Calculated properties

When trigonal AgCuAl [P3m1, trigonal] is calculated with PET-OMat-S (machine-learned potential), the volume is 15.1 Å³ per atom. We ran GGA-PBEsol on AlInGa2S6 [R3] (+3.6% shear strain between [0001] and [1-100]) and found that its mean electron effective mass is 0.11 electron masses.